When the gas-phase reaction Sn(tBu)(NMe2)3 → SnH(NMe2)3 + Me2C=CH2 is calculated with transition-state theory on ωB97M(2)//PBE0-D3(BJ) (remark: not checked against measurements), the log10 of the high-pressure rate constant in s⁻¹ (200 °C) is -21.1, the log10 of the high-pressure rate constant in s⁻¹ (300 °C) is -15.1 and the log10 of the high-pressure rate constant in s⁻¹ (400 °C) is -10.8.
When the gas-phase reaction CoHBr → Co + HBr is calculated with transition-state theory on ωB97M(2)//PBE0-D3(BJ) (remark: not checked against measurements), the log10 of the high-pressure rate constant in s⁻¹ (200 °C) is -12.6, the log10 of the high-pressure rate constant in s⁻¹ (300 °C) is -8.1 and the log10 of the high-pressure rate constant in s⁻¹ (400 °C) is -5.0.
We ran transition-state theory on ωB97M-V//PBE0-D3(BJ) on the gas-phase reaction As(iPr)3 → AsH(iPr)2 + propene (remark: not checked against measurements) and found that its log10 of the high-pressure rate constant in s⁻¹ (200 °C) is -17.1, its log10 of the high-pressure rate constant in s⁻¹ (300 °C) is -11.7 and its log10 of the high-pressure rate constant in s⁻¹ (400 °C) is -7.9.
When the gas-phase reaction Ti(NEt2)4 → Ti(NHEt)(NEt2)3 + C2H4 is calculated with transition-state theory on PBE0-D3(BJ) (remark: not checked against measurements), the log10 of the high-pressure rate constant in s⁻¹ (200 °C) is -15.5, the log10 of the high-pressure rate constant in s⁻¹ (300 °C) is -10.5 and the log10 of the high-pressure rate constant in s⁻¹ (400 °C) is -6.9.